Relaxed structures from a DFT study of C on Hf's site near the interface of monoclinic HfO2(001) on amorphous SiO2

They can include metastable forms and reference structures, such as a clean host or a free molecule. Learned potentials proposed many of the starting structures, and made any amorphous part.

A periodic cell (CHf99O356Si78, charge -2), relaxed in HSE06:
534
Lattice="11.5873 11.5557 0 -11.3424 11.5557 0 0 0 26.6217" pbc="T T T"
O 0.524 4.039 0.029
O -3.629 8.84 0.044
O 0.636 15.644 0.049
O -0.998 1.811 0.108
O 1.166 6.702 0.127
O 3.06 8.702 0.103
O 7.87 8.768 0.083
O -8.017 11.348 0.052
O 3.477 11.357 0.091
O -0.838 13.369 0.101
O 2.992 20.213 0.077
O 1.284 18.292 0.203
O -5.088 15.638 0.316
O 6.306 15.738 0.314
O -1.818 5.297 0.519
O -8.551 13.876 0.524
O 2.927 13.898 0.508
O -1.719 16.845 0.478
O 0.692 20.858 0.51
Hf -5.738 11.378 0.57
O -3.884 11.859 0.566
O -5.97 7.037 0.749
O 7.528 11.758 0.712
O 0.642 9.438 0.756
Hf 5.591 11.387 0.762
Hf 3.726 18.37 0.932
Hf -1.182 9.015 0.977
Hf -1.37 20.556 0.963
O 5.272 6.684 1.075
Hf 0.768 2.244 1.216
Hf 0.919 13.766 1.231
Hf -3.674 4.511 1.256
Hf -3.506 15.976 1.284
Hf -2.195 12.292 1.397
Hf 9.199 12.344 1.417
Hf -6.541 14.657 1.393
Hf 4.869 14.785 1.387
Hf 0.256 5.652 1.534
Hf 2.391 9.982 1.483
Hf -9.068 10.114 1.544
Hf -4.575 8.037 1.646
Hf 0.248 17.137 1.575
Hf 6.804 7.967 1.7
O 3.951 5.058 1.767
O 5.819 9.645 1.845
O -5.636 9.751 1.836
O -10.159 11.873 1.768
O 1.379 11.92 1.823
O -2.967 14.187 1.848
O 8.427 14.248 1.821
O 3.752 16.504 1.765
C 4.932 5.902 2.013
O -0.779 7.318 2.045
O -0.75 18.896 1.988
O -5.892 12.95 2.326
O 10.103 10.68 2.393
O 5.64 13.079 2.373
O -3.594 17.703 2.418
O 0.959 3.774 2.522
O -3.71 6.186 2.464
O -8.197 8.354 2.55
O -1.325 10.699 2.45
O 1.039 15.338 2.541
O -0.641 1.76 2.74
O 3.236 8.512 2.749
O -2.826 8.652 2.749
O 8.563 8.66 2.681
O 3.999 11.057 2.708
O -0.522 13.311 2.737
O -7.654 10.956 2.797
O -4.982 15.458 2.833
O 6.437 15.614 2.835
O 1.757 17.827 2.837
O 1.652 6.218 2.936
O -1.139 5.095 3.215
O -7.803 14.436 3.162
O 3.676 14.435 3.222
O -1.054 16.646 3.193
O -3.236 12.053 3.252
O 8.304 12.153 3.328
O 1.353 21.298 3.257
O 1.227 9.766 3.368
O -5.592 7.594 3.461
O 6.038 7.712 3.59
Hf 0.372 11.545 3.643
Hf -11.146 11.563 3.644
Hf -1.942 6.951 3.701
Hf -6.629 9.353 3.72
Hf 4.795 9.361 3.739
Hf -4.153 13.794 3.717
Hf 7.255 13.872 3.689
Hf 2.743 16.187 3.685
Hf -1.892 18.498 3.696
Hf 2.561 4.615 3.776
Hf -7.394 12.625 4
Hf 4.101 12.624 4.013
Hf -0.629 3.379 4.133
Hf 1.799 7.953 4.139
Hf -2.774 10.273 4.098
Hf 8.643 10.307 4.094
Hf -0.471 14.898 4.145
Hf -5.16 17.249 4.058
Hf 1.871 19.492 4.116
Hf -5.146 5.728 4.157
O 6.647 10.149 4.427
O -9.422 12.359 4.402
O 2.085 12.368 4.431
O -2.612 3.059 4.517
O -4.814 10.017 4.453
O -2.468 14.555 4.527
O 4.444 16.961 4.483
O -0.146 19.113 4.55
O 4.27 5.3 4.58
O -0.245 7.567 4.599
O 10.537 10.553 5.041
O -5.513 12.855 5.017
O 5.982 12.89 5.048
O 1.282 3.639 5.111
O -3.253 5.938 5.125
O -7.835 8.261 5.141
O -0.924 10.564 5.084
O 1.431 15.206 5.102
O -3.15 17.474 5.081
O 3.673 8.222 5.235
O -0.317 1.462 5.342
O -7.097 10.724 5.339
O -0.177 13.035 5.347
O -2.417 19.944 5.345
O -2.515 8.393 5.402
O 4.349 10.728 5.351
O -4.737 15.296 5.389
O 6.724 15.346 5.393
O 2.185 17.644 5.414
O 2.059 6.063 5.481
O -3.196 11.336 5.91
O 8.285 11.282 5.949
O -7.767 13.643 5.865
O 3.723 13.626 5.918
O -0.85 15.961 5.935
O 1.469 20.531 5.909
O -0.971 4.394 5.965
O -5.51 6.625 6.043
O 5.93 6.572 6.034
O 1.375 8.957 5.966
Hf 1.581 1.743 6.277
Hf -2.987 4.07 6.342
Hf -0.605 8.631 6.344
Hf -5.186 10.968 6.268
Hf 6.274 10.976 6.276
Hf 1.729 13.295 6.281
Hf -2.88 15.63 6.315
Hf -0.513 20.18 6.317
Hf 3.924 6.359 6.414
Hf 4.053 17.923 6.36
Hf -8.364 9.659 6.721
Hf -1.44 11.985 6.7
Hf 10.023 11.979 6.704
Hf -6.038 14.317 6.702
Hf 5.441 14.32 6.714
Hf -3.685 18.889 6.733
Hf 0.754 5.078 6.811
Hf -3.76 7.36 6.786
Hf 3.11 9.651 6.759
Hf 0.886 16.625 6.769
O -9.33 11.454 7.035
O -4.744 9.139 7.11
O 6.685 9.118 7.077
O 2.133 11.448 7.056
O -2.37 13.81 7.138
O 9.087 13.796 7.134
O 4.494 16.107 7.149
O 4.378 4.534 7.196
O -0.034 18.42 7.224
O -0.155 6.864 7.271
O -5.144 12.619 7.647
O -0.467 21.837 7.638
O 1.636 3.359 7.72
O -0.592 10.293 7.666
O 6.33 12.617 7.662
O 1.771 14.925 7.716
O -2.896 5.667 7.781
O -7.468 7.971 7.755
O 3.991 7.961 7.82
O -2.784 17.225 7.75
O -6.686 10.526 7.923
O 4.787 10.528 7.939
O 0.101 1.292 7.953
O 0.224 12.855 7.958
O -4.328 15.19 7.993
O 7.146 15.192 7.999
O 2.568 17.483 8.036
O -1.999 19.758 8.012
O 2.445 5.914 8.085
O -2.114 8.201 8.056
O 2.01 9.311 8.54
O -2.53 11.643 8.513
O 8.956 11.647 8.528
O -7.091 13.971 8.528
O 4.405 13.998 8.548
O 2.126 20.861 8.495
O -0.324 4.711 8.643
O -0.201 16.267 8.606
O -4.81 7.04 8.682
O 6.649 7.032 8.666
Hf -5.798 8.815 8.925
Hf 5.668 8.808 8.93
Hf -10.38 11.112 8.863
Hf 1.083 11.119 8.875
Hf -3.434 13.438 8.883
Hf 8.032 13.432 8.894
Hf 3.324 4.203 8.986
Hf 3.439 15.771 8.962
Hf -1.122 18.075 9.037
Hf -1.236 6.525 9.081
Hf 9.377 9.832 9.338
Hf -6.641 12.153 9.271
Hf 4.826 12.159 9.28
Hf 0.154 2.895 9.373
Hf -4.367 5.213 9.429
Hf -2.087 9.848 9.353
Hf 0.278 14.457 9.363
Hf -4.252 16.765 9.417
Hf 2.607 19.115 9.432
Hf 2.492 7.56 9.471
O -4.073 9.536 9.735
O 7.393 9.541 9.72
O -8.639 11.804 9.668
O 2.83 11.822 9.671
O -1.832 2.444 9.877
O 0.526 7.106 9.949
O -1.707 13.995 9.872
O -6.249 16.441 9.884
O 5.215 16.455 9.865
O 0.642 18.666 9.908
O -0.212 10.135 10.217
O -4.762 12.401 10.247
O -0.09 21.686 10.196
O 2.01 3.177 10.315
O 6.709 12.4 10.255
O 2.138 14.739 10.306
O -2.515 5.386 10.413
O -7.049 7.741 10.382
O 4.429 7.739 10.417
O -2.391 16.939 10.386
O 0.462 0.989 10.546
O -6.327 10.23 10.508
O 5.139 10.229 10.517
O -4.009 14.85 10.525
O 7.455 14.852 10.532
O 0.586 12.551 10.556
O 2.948 17.159 10.63
O 2.836 5.596 10.664
O -1.655 19.469 10.721
O -1.773 7.913 10.755
O 2.11 8.834 11.135
O 8.969 10.946 11.137
O -2.498 10.96 11.14
O -7.029 13.187 11.059
O 4.442 13.179 11.073
O 2.226 20.395 11.097
O -0.095 15.439 11.246
O -0.217 3.872 11.264
O -4.757 6.133 11.528
Hf -9.023 12.764 11.514
Hf 2.446 12.763 11.521
O -4.627 17.677 11.523
Hf -2.251 3.633 11.583
Hf 4.711 5.925 11.637
Hf -4.403 10.456 11.596
Hf 7.063 10.456 11.593
Hf -2.131 15.188 11.569
Hf 4.829 17.488 11.614
Hf 0.116 8.253 11.726
Hf 0.236 19.805 11.692
Hf -0.711 11.533 11.834
Hf 10.753 11.527 11.823
Hf -5.217 13.757 11.781
Hf 6.252 13.758 11.788
Hf -7.62 9.468 11.883
Hf 3.857 9.463 11.905
Hf 1.551 4.589 12.037
Hf 1.676 16.146 12.017
O -8.441 11.144 12.348
Hf -3.051 7.035 12.382
O -3.935 8.765 12.387
O 7.525 8.757 12.371
O 3.025 11.142 12.352
Hf -2.929 18.585 12.364
O -6.334 15.41 12.506
O 5.132 15.412 12.494
O 1.462 6.872 12.595
O 1.582 18.435 12.568
O -0.454 9.842 12.728
O -0.319 21.39 12.706
O 2.536 2.885 12.844
O -1.71 13.204 12.801
O 9.757 13.197 12.799
O 2.661 14.447 12.843
O -4.146 12.231 12.876
O 7.322 12.227 12.878
O -7.465 7.718 12.993
O 4.006 7.709 13.018
O -3.733 14.63 13.032
O 7.737 14.626 13.04
O -2.118 4.942 13.096
O -6.009 10.501 13.083
O 5.46 10.503 13.091
O -1.991 16.493 13.081
O -0.978 7.068 13.189
O -10.657 12.206 13.151
O 0.805 12.204 13.166
O -0.857 18.621 13.167
O 3.288 5.385 13.293
O 3.409 16.951 13.264
Si -7.353 14.651 13.54
Si 4.116 14.66 13.537
Si 2.719 6.877 13.603
O -6.566 13.148 13.591
O 4.898 13.154 13.604
Si -3.101 13.265 13.637
Si 8.368 13.258 13.638
O 0.6 16.335 13.647
Si 2.837 18.441 13.578
O 0.471 4.772 13.663
Si -0.879 5.577 13.94
Si -0.754 17.133 13.925
Si -6.311 11.605 14.224
Si 5.153 11.607 14.231
O 1.601 9.817 14.281
O 1.728 21.376 14.269
O -3.377 6.934 14.375
O -3.26 18.471 14.354
Si -10.642 11.276 14.459
Si 0.819 11.274 14.474
O 2.312 7.401 15.083
O -0.675 11.009 15.096
O 10.787 11.006 15.062
O -7.543 11.055 15.072
O 3.926 11.05 15.082
O -7.481 15.022 15.064
O 4.004 15.064 15.053
O 2.434 18.96 15.061
O -3.156 13.243 15.263
O 8.316 13.239 15.264
O -5.216 11.81 15.384
O 6.256 11.807 15.385
O -1.05 5.373 15.543
Si 1.62 8.793 15.547
O -0.926 16.924 15.53
Si 1.748 20.352 15.533
O -2.494 9.103 15.608
O 8.98 9.082 15.569
O -9.836 11.957 15.714
O 1.636 11.959 15.72
Si -3.227 7.65 15.787
Si -3.107 19.193 15.762
O 0.077 8.63 15.972
Si -1.098 9.759 16.046
O 0.206 20.192 15.963
Si -0.978 21.312 16.011
Si -4.461 12.947 16.227
Si 7.01 12.945 16.226
Si -8.566 11.129 16.297
Si 2.9 11.125 16.305
O -4.688 7.838 16.43
O 6.775 7.851 16.397
O -5.35 14.304 16.436
O 6.114 14.295 16.435
Si -6.75 15.137 16.482
Si 4.719 15.135 16.483
O 4.732 5.169 16.726
O -9.003 9.599 16.678
O 2.458 9.598 16.689
O 4.887 16.713 16.766
O -2.432 6.868 16.996
O -2.323 18.406 16.977
Si -1.201 5.831 17.08
Si -1.086 17.375 17.069
O 10.248 10.309 17.507
O -7.798 14.536 17.543
O 3.649 14.523 17.516
O 0.155 6.552 17.586
O 4.583 7.717 17.64
O -1.189 10.292 17.551
O -7.93 11.887 17.56
O 3.534 11.879 17.571
O 0.266 18.107 17.573
O -6.886 7.709 17.656
O -4.143 12.334 17.69
O 7.337 12.337 17.687
Si -5.374 8.307 17.794
Si 6.095 8.318 17.764
Si 4.2 6.158 17.899
O -5.126 9.892 17.879
O 6.339 9.902 17.858
Si 4.322 17.705 17.918
O 2.628 6.023 18.146
O 2.742 17.558 18.109
O -1.431 4.654 18.213
O -1.304 16.203 18.214
Si -8.252 13.247 18.384
Si 3.212 13.245 18.385
O 1.518 1.712 18.709
Si -4.419 11.083 18.713
Si 7.047 11.085 18.703
O 1.646 13.259 18.738
Si 1.2 6.371 18.796
Si 1.324 17.919 18.768
Si -1.38 10.581 19.113
Si 10.078 10.582 19.072
O 5.014 5.641 19.191
O -4.815 7.683 19.194
O 6.675 7.69 19.154
O 5.094 17.208 19.243
O -2.983 10.706 19.375
O 8.482 10.696 19.364
O 10.883 11.925 19.441
O -0.584 11.932 19.474
O 1.452 19.269 19.625
Si -0.743 4.365 19.685
O 0.666 5.161 19.724
O 1.3 7.711 19.666
O -7.35 13.271 19.705
O 4.136 13.29 19.69
Si -0.613 15.921 19.69
O 0.791 16.727 19.718
Si 0.4 1.461 19.856
O -5.505 11.38 19.869
O 5.969 11.385 19.859
Si 0.533 13.011 19.894
O -0.586 20.94 19.928
O -0.436 2.821 20.001
Si 6.16 6.42 20.007
O -0.717 9.395 19.996
O -0.295 14.384 20.027
Si -5.329 6.414 20.052
O -4.091 5.428 20.303
O -3.944 16.997 20.28
O -9.634 10.116 20.457
O 1.83 10.111 20.481
Si 0.858 20.467 20.501
Si 0.731 8.912 20.563
Si -6.506 12.328 20.698
Si 4.967 12.338 20.686
O -1.673 4.854 20.912
O -1.54 16.425 20.919
O -10.144 12.545 21.204
O 1.329 12.53 21.241
O 5.452 6.819 21.416
Si -3.14 5.002 21.539
O -6.013 6.802 21.474
O 3.831 11.535 21.54
O -5.483 13.245 21.534
O 5.984 13.256 21.521
Si -3.013 16.577 21.531
Si -9.257 11.224 21.592
Si 2.231 11.209 21.619
O -7.652 11.532 21.56
O -6.078 15.749 21.881
O 5.349 15.733 21.976
O 0.682 20.024 22.049
O 0.591 8.473 22.11
O 7.878 15.138 22.134
O -3.577 15.153 22.132
Si -5.082 14.565 22.349
Si 6.379 14.549 22.38
Si 5.024 5.679 22.483
Si 5.154 17.235 22.565
O -3.081 17.778 22.637
O -3.174 6.184 22.657
O 3.51 5.71 22.965
O -9.749 10.596 23.021
O 1.822 10.562 23.056
O 3.661 17.363 23.1
Si 0.861 20.88 23.411
Si 0.924 9.241 23.511
O -5.453 5.812 23.836
O -5.375 17.404 23.784
O 6.196 14.037 23.909
O -5.33 14.126 23.89
Si -3.984 18.188 23.943
O -0.583 21.361 23.923
Si -4.065 6.599 23.968
O -0.47 9.73 24.148
O -4.368 8.162 24.174
O 7.04 8.182 24.233
O 1.688 4.629 24.332
O -1.122 12.178 24.321
O 10.247 12.234 24.335
O -0.282 2.98 24.409
O -3.051 10.308 24.429
O -0.121 14.523 24.42
O 1.83 16.208 24.367
Si 3.171 5.212 24.479
O 1.645 8.261 24.539
O 8.261 10.383 24.483
O 3.67 13.012 24.592
O -7.854 13.105 24.579
Si 3.336 16.723 24.565
O 1.443 19.962 24.598
O -0.635 17.047 24.731
O -0.757 5.51 24.756
Si -1.552 10.69 24.836
Si 9.787 10.744 24.792
Si 4.949 13.996 24.919
Si -6.569 14.086 24.905
O 4.286 15.46 24.934
O -7.201 15.569 25.009
Si 0.305 4.348 25.058
Si 0.444 15.899 25.065
Si -0.398 1.612 25.214
Si -4.16 9.404 25.218
Si -0.228 13.144 25.212
O -3.206 17.602 25.234
O -3.31 6.019 25.273
Si 7.224 9.422 25.294
O 3.323 6.466 25.429
O -5.475 10.277 25.548
O 5.927 10.233 25.736
O -10.222 12.663 25.675
O 1.28 12.658 25.693
Si -1.673 17.765 25.738
O 3.56 17.788 25.696
Si -1.78 6.227 25.786
Si 2.252 7.599 25.925
O -1.398 7.737 26.033
Si -8.584 12.693 25.977
Si 2.914 12.677 25.994
O -1.225 19.272 25.985
Si 1.494 19.769 26.2
O -6.141 13.4 26.33
O 9.935 10.728 26.405
O 5.351 13.404 26.386
O -1.507 10.773 26.454
